{"formula": "a single Au adatom on hydroxylated α-Al2O3(0001), with 15.3 bridging OH per nm²", "xc": "transition-state theory on r2SCAN+rVV10", "remark": "this method missed its lab check on barriers", "rate per path of hopping in the easiest direction (25 °C) [s⁻¹]": 70000, "rate per path of hopping in the easiest direction (100 °C) [s⁻¹]": 2.2e+06, "rate per path of hopping in the easiest direction (250 °C) [s⁻¹]": 1.1e+08, "rate per path of hopping in the easiest direction (400 °C) [s⁻¹]": 9.7e+08}
{"formula": "isolated silver adatom on the (111) surface of iridium subjected to 3% tensile biaxial strain", "xc": "transition-state theory on r2SCAN+rVV10", "remark": "not checked against measurements; the program warned about an electronic state", "rate per path of hopping in the easiest direction (25 °C) [s⁻¹]": 1.1e+10, "rate per path of hopping in the easiest direction (100 °C) [s⁻¹]": 2.9e+10}
{"formula": "single adsorbed W atom on W(110) surface-alloyed with Mo to 25% of the top layer", "xc": "transition-state theory on RPBE with r2SCAN+rVV10's prefactor", "remark": "not checked against measurements; the added element's arrangement is assumed", "rate per path of hopping in the easiest direction (25 °C) [s⁻¹]": 0.00088, "rate per path of hopping in the easiest direction (100 °C) [s⁻¹]": 1.0, "rate per path of hopping in the easiest direction (250 °C) [s⁻¹]": 3300, "rate per path of hopping in the easiest direction (400 °C) [s⁻¹]": 290000}
{"formula": "isolated Na adatom on Ta(110)", "xc": "transition-state theory on RPBE", "remark": "the same calculation in r2SCAN+rVV10 missed its lab check on barriers; the prefactor is assumed, and may be tenfold off; only a scale, as the barrier is under 3 kT", "rate per path of hopping in the easiest direction (25 °C) [s⁻¹]": 1.7e+12, "rate per path of hopping in the easiest direction (100 °C) [s⁻¹]": 2.8e+12, "rate per path of hopping in the easiest direction (250 °C) [s⁻¹]": 5.2e+12, "rate per path of hopping in the easiest direction (400 °C) [s⁻¹]": 7.9e+12}
{"formula": "isolated Pb adatom on Hf(0001)", "xc": "transition-state theory on r2SCAN+rVV10 with PBEsol's prefactor", "remark": "this method missed its lab check on barriers; the slab's magnetism may be an artefact; only a scale, as the barrier is under 3 kT", "rate per path of hopping in the easiest direction (400 °C) [s⁻¹]": 7.3e+10}
{"formula": "a single Cr adatom on Cu(110)", "xc": "transition-state theory on r2SCAN+rVV10", "remark": "this method missed its lab check on barriers", "rate per path of hopping in the easiest direction (25 °C) [s⁻¹]": 3.2e+09, "rate per path of hopping in the easiest direction (100 °C) [s⁻¹]": 1.2e+10, "rate per path of hopping in the easiest direction (250 °C) [s⁻¹]": 5.1e+10}
{"formula": "a single Si adatom on Pd(111)", "xc": "transition-state theory on r2SCAN+rVV10 with PBEsol's prefactor", "remark": "this method missed its lab check on barriers; the slab's magnetism may be an artefact", "rate per path of hopping in the easiest direction (25 °C) [s⁻¹]": 2.6e+08, "rate per path of hopping in the easiest direction (100 °C) [s⁻¹]": 1.9e+09, "rate per path of hopping in the easiest direction (250 °C) [s⁻¹]": 1.8e+10, "rate per path of hopping in the easiest direction (400 °C) [s⁻¹]": 6.5e+10}
{"formula": "single H adatom on clean MgO(100)", "xc": "transition-state theory on r2SCAN+rVV10", "remark": "this method missed its lab check on barriers", "rate per path of hopping in the easiest direction (25 °C) [s⁻¹]": 2.3e+11, "rate per path of hopping in the easiest direction (100 °C) [s⁻¹]": 7.6e+11, "rate per path of hopping in the easiest direction (250 °C) [s⁻¹]": 3.4e+12, "rate per path of hopping in the easiest direction (400 °C) [s⁻¹]": 8.4e+12}
{"formula": "single Hf adatom on clean TaC(100)", "xc": "transition-state theory on RPBE with r2SCAN+rVV10's prefactor", "remark": "the same calculation in r2SCAN+rVV10 missed its lab check on barriers", "rate per path of hopping in the easiest direction (25 °C) [s⁻¹]": 2.2e+10}
{"formula": "isolated titanium adatom on the (111) surface of silver subjected to 3% tensile biaxial strain", "xc": "transition-state theory on r2SCAN+rVV10", "remark": "not checked against measurements; only a scale, as the barrier is under 3 kT", "rate per path of hopping in the easiest direction (25 °C) [s⁻¹]": 6.9e+11, "rate per path of hopping in the easiest direction (100 °C) [s⁻¹]": 8.5e+11, "rate per path of hopping in the easiest direction (250 °C) [s⁻¹]": 1.1e+12, "rate per path of hopping in the easiest direction (400 °C) [s⁻¹]": 1.2e+12}
{"formula": "isolated Pt adatom on Rh(110)", "xc": "transition-state theory on RPBE with PBEsol's prefactor", "remark": "the same calculation in r2SCAN+rVV10 missed its lab check on barriers", "rate per path of hopping in the easiest direction (25 °C) [s⁻¹]": 2.3, "rate per path of hopping in the easiest direction (100 °C) [s⁻¹]": 550, "rate per path of hopping in the easiest direction (250 °C) [s⁻¹]": 280000, "rate per path of hopping in the easiest direction (400 °C) [s⁻¹]": 8.8e+06}
{"formula": "isolated Pb adatom on Os(0001)", "xc": "transition-state theory on RPBE with r2SCAN+rVV10's prefactor", "remark": "the same calculation in r2SCAN+rVV10 missed its lab check on barriers; only a scale, as the barrier is under 3 kT", "rate per path of hopping in the easiest direction (25 °C) [s⁻¹]": 1.1e+11, "rate per path of hopping in the easiest direction (100 °C) [s⁻¹]": 1.6e+11, "rate per path of hopping in the easiest direction (250 °C) [s⁻¹]": 2.4e+11, "rate per path of hopping in the easiest direction (400 °C) [s⁻¹]": 3.1e+11}
{"formula": "Zn adatom/4H-SiC(0001):H (one H on each outermost Si)", "xc": "transition-state theory on PBEsol", "remark": "the same calculation in r2SCAN+rVV10 missed its lab check on barriers; a barrier under about 0.01 eV isn't resolved; the prefactor is assumed, and may be tenfold off; only a scale, as the barrier is under 3 kT", "rate per path of hopping in the easiest direction (25 °C) [s⁻¹]": 5.3e+12, "rate per path of hopping in the easiest direction (100 °C) [s⁻¹]": 6.9e+12, "rate per path of hopping in the easiest direction (250 °C) [s⁻¹]": 1e+13, "rate per path of hopping in the easiest direction (400 °C) [s⁻¹]": 1.3e+13}
{"formula": "isolated B adatom on Mo(100)", "xc": "transition-state theory on RPBE", "remark": "the same calculation in r2SCAN+rVV10 missed its lab check on barriers; the prefactor is assumed, and may be tenfold off", "rate per path of hopping in the easiest direction (25 °C) [s⁻¹]": 6.4e-17, "rate per path of hopping in the easiest direction (100 °C) [s⁻¹]": 5.3e-11, "rate per path of hopping in the easiest direction (250 °C) [s⁻¹]": 0.00033, "rate per path of hopping in the easiest direction (400 °C) [s⁻¹]": 2.0}
{"formula": "isolated Cu adatom on Pt(111) covered with 0.25 ML of S", "xc": "transition-state theory on r2SCAN+rVV10", "remark": "not checked against measurements; the program warned about an electronic state; the added element's arrangement is assumed", "rate per path of hopping in the easiest direction (25 °C) [s⁻¹]": 1.5e+07, "rate per path of hopping in the easiest direction (100 °C) [s⁻¹]": 1.7e+08, "rate per path of hopping in the easiest direction (250 °C) [s⁻¹]": 2.7e+09, "rate per path of hopping in the easiest direction (400 °C) [s⁻¹]": 1.3e+10}
{"formula": "one Mg atom adsorbed on Si(111) with each topmost Si atom capped by a single H", "xc": "transition-state theory on PBEsol", "remark": "the same calculation in r2SCAN+rVV10 missed its lab check on barriers; the prefactor is assumed, and may be tenfold off; only a scale, as the barrier is under 3 kT", "rate per path of hopping in the easiest direction (25 °C) [s⁻¹]": 2.1e+12, "rate per path of hopping in the easiest direction (100 °C) [s⁻¹]": 3.3e+12, "rate per path of hopping in the easiest direction (250 °C) [s⁻¹]": 5.9e+12, "rate per path of hopping in the easiest direction (400 °C) [s⁻¹]": 8.7e+12}
{"formula": "isolated Cr adatom on Al(111)", "xc": "transition-state theory on PBEsol with r2SCAN+rVV10's prefactor", "remark": "the same calculation in r2SCAN+rVV10 missed its lab check on barriers; only a scale, as the barrier is under 3 kT", "rate per path of hopping in the easiest direction (25 °C) [s⁻¹]": 9.7e+11, "rate per path of hopping in the easiest direction (100 °C) [s⁻¹]": 1.1e+12, "rate per path of hopping in the easiest direction (250 °C) [s⁻¹]": 1.4e+12, "rate per path of hopping in the easiest direction (400 °C) [s⁻¹]": 1.5e+12}
{"formula": "isolated aluminum adatom on the (111) surface of gold subjected to 1.5% tensile biaxial strain", "xc": "transition-state theory on RPBE with r2SCAN+rVV10's prefactor", "remark": "not checked against measurements; the adatom is metastable, as it's lower once it enters or rearranges the surface", "rate per path of hopping in the easiest direction (25 °C) [s⁻¹]": 1.6e+11}
{"formula": "single Pd atom adsorbed on Ru(0001) with a monolayer of H in the fcc hollow sites", "xc": "transition-state theory on RPBE with r2SCAN+rVV10's prefactor", "remark": "the same calculation in r2SCAN+rVV10 missed its lab check on barriers", "rate per path of hopping in the easiest direction (25 °C) [s⁻¹]": 1e+07, "rate per path of hopping in the easiest direction (100 °C) [s⁻¹]": 1.1e+08, "rate per path of hopping in the easiest direction (250 °C) [s⁻¹]": 1.8e+09, "rate per path of hopping in the easiest direction (400 °C) [s⁻¹]": 8e+09}
{"formula": "isolated F adatom on Zn(0001)", "xc": "transition-state theory on PBEsol with r2SCAN+rVV10's prefactor", "remark": "the same calculation in r2SCAN+rVV10 missed its lab check on barriers; only a scale, as the barrier is under 3 kT", "rate per path of hopping in the easiest direction (25 °C) [s⁻¹]": 4.9e+11, "rate per path of hopping in the easiest direction (100 °C) [s⁻¹]": 7.3e+11, "rate per path of hopping in the easiest direction (250 °C) [s⁻¹]": 1.2e+12, "rate per path of hopping in the easiest direction (400 °C) [s⁻¹]": 1.5e+12}
{"formula": "single Ag adatom on Ge(100)-(2×1):H (1 H per Ge dimer atom)", "xc": "transition-state theory on HSE06//r2SCAN+rVV10 with r2SCAN+rVV10's prefactor", "remark": "the same calculation in r2SCAN+rVV10 missed its lab check on barriers; it lies within the top layers, so is no ordinary adatom; only a scale, as the barrier is under 3 kT", "rate per path of hopping in the easiest direction (25 °C) [s⁻¹]": 5.8e+11, "rate per path of hopping in the easiest direction (100 °C) [s⁻¹]": 6.7e+11, "rate per path of hopping in the easiest direction (250 °C) [s⁻¹]": 7.9e+11, "rate per path of hopping in the easiest direction (400 °C) [s⁻¹]": 8.6e+11}
{"formula": "single Y adatom on bare Ti-terminated TiN(111)", "xc": "transition-state theory on rev-vdW-DF2", "remark": "the same calculation in r2SCAN+rVV10 missed its lab check on barriers; the program warned about an electronic state; only a scale, as the barrier is under 3 kT", "rate per path of hopping in the easiest direction (25 °C) [s⁻¹]": 9.5e+10, "rate per path of hopping in the easiest direction (100 °C) [s⁻¹]": 1.5e+11, "rate per path of hopping in the easiest direction (250 °C) [s⁻¹]": 2.6e+11, "rate per path of hopping in the easiest direction (400 °C) [s⁻¹]": 3.5e+11}
{"formula": "isolated Ta adatom on V(110)", "xc": "transition-state theory on r2SCAN+rVV10 with PBEsol's prefactor", "remark": "this method missed its lab check on barriers; the slab's magnetism may be an artefact", "rate per path of hopping in the easiest direction (25 °C) [s⁻¹]": 2e+08, "rate per path of hopping in the easiest direction (100 °C) [s⁻¹]": 1.2e+09, "rate per path of hopping in the easiest direction (250 °C) [s⁻¹]": 8.5e+09, "rate per path of hopping in the easiest direction (400 °C) [s⁻¹]": 2.6e+10}
{"formula": "single Ga adatom on monolayer WSe2", "xc": "transition-state theory on HSE06//r2SCAN+rVV10 with r2SCAN+rVV10's prefactor", "remark": "the same calculation in r2SCAN+rVV10 missed its lab check on barriers; only a scale, as the barrier is under 3 kT", "rate per path of hopping in the easiest direction (100 °C) [s⁻¹]": 9.5e+10, "rate per path of hopping in the easiest direction (250 °C) [s⁻¹]": 2.1e+11, "rate per path of hopping in the easiest direction (400 °C) [s⁻¹]": 3.3e+11}
{"formula": "a single Al adatom on Mg(0001)", "xc": "transition-state theory on PBEsol with r2SCAN+rVV10's prefactor", "remark": "the same calculation in r2SCAN+rVV10 missed its lab check on barriers; only a scale, as the barrier is under 3 kT", "rate per path of hopping in the easiest direction (25 °C) [s⁻¹]": 1.3e+12, "rate per path of hopping in the easiest direction (100 °C) [s⁻¹]": 1.5e+12, "rate per path of hopping in the easiest direction (250 °C) [s⁻¹]": 1.7e+12, "rate per path of hopping in the easiest direction (400 °C) [s⁻¹]": 1.8e+12}
{"formula": "single Mn adatom on monolayer WS2", "xc": "transition-state theory on r2SCAN+rVV10", "remark": "this method missed its lab check on barriers; functionals disagree on its spin; only a scale, as the barrier is under 3 kT", "rate per path of hopping in the easiest direction (400 °C) [s⁻¹]": 2.7e+11}
{"formula": "isolated B adatom on Ni(111)", "xc": "transition-state theory on r2SCAN+rVV10 with RPBE's prefactor", "remark": "this method missed its lab check on barriers; the program warned about an electronic state", "rate per path of hopping in the easiest direction (25 °C) [s⁻¹]": 1.2e+09, "rate per path of hopping in the easiest direction (100 °C) [s⁻¹]": 7.1e+09, "rate per path of hopping in the easiest direction (250 °C) [s⁻¹]": 5.6e+10, "rate per path of hopping in the easiest direction (400 °C) [s⁻¹]": 1.8e+11}
{"formula": "single Pb adatom on monolayer h-BN", "xc": "transition-state theory on r2SCAN+rVV10", "remark": "this method missed its lab check on barriers", "rate per path of hopping in the easiest direction (25 °C) [s⁻¹]": 3.5e+09, "rate per path of hopping in the easiest direction (100 °C) [s⁻¹]": 1.2e+10, "rate per path of hopping in the easiest direction (250 °C) [s⁻¹]": 4.9e+10}
{"formula": "single Na adatom on clean AlN(10-10)", "xc": "transition-state theory on r2SCAN+rVV10", "remark": "this method missed its lab check on barriers; only a scale, as the barrier is under 3 kT", "rate per path of hopping in the easiest direction (25 °C) [s⁻¹]": 4.6e+11, "rate per path of hopping in the easiest direction (100 °C) [s⁻¹]": 6.3e+11, "rate per path of hopping in the easiest direction (250 °C) [s⁻¹]": 9.1e+11, "rate per path of hopping in the easiest direction (400 °C) [s⁻¹]": 1.1e+12}
{"formula": "single Ag adatom on clean InAs(110)", "xc": "transition-state theory on rev-vdW-DF2 with r2SCAN+rVV10's prefactor", "remark": "the same calculation in r2SCAN+rVV10 missed its lab check on barriers; only a scale, as the barrier is under 3 kT", "rate per path of hopping in the easiest direction (400 °C) [s⁻¹]": 1.2e+11}
{"formula": "H adatom on adsorbate-free, siloxane-terminated α-quartz SiO2(0001), single-adatom limit", "xc": "transition-state theory on r2SCAN+rVV10", "remark": "this method missed its lab check on barriers; the prefactor is assumed, and may be tenfold off; only a scale, as the barrier is under 3 kT", "rate per path of hopping in the easiest direction (25 °C) [s⁻¹]": 4.2e+12, "rate per path of hopping in the easiest direction (100 °C) [s⁻¹]": 5.7e+12, "rate per path of hopping in the easiest direction (250 °C) [s⁻¹]": 8.7e+12, "rate per path of hopping in the easiest direction (400 °C) [s⁻¹]": 1.2e+13}